DFT results

crystal; system; method; remark; result
W at the coincidence interface of Ru(0001) with Al-terminated α-Al2O3(0001); most stable site, one solute atom per 0.76 nm², matched at 3:1 surface cells, rotated by 30°, Al2O3 strained by -1.6% and -1.6%; DFT (r2SCAN); an idealized interface, with no sites tried inside the Al2O3; "solute-to-nearest-Ru distance for the W solute 2.61 Å; site volume of the W solute from Voronoi tessellation 13.6 Å^3"
W-decorated (213̄1) twin boundary in hcp Ru; most stable site, one solute atom per 0.93 nm²; DFT (r2SCAN); -; "solute-to-nearest-Ru distance for the W solute 2.48 Å; q_Bader of the W solute 0.92 e; site volume of the W solute from Voronoi tessellation 15.9 Å^3"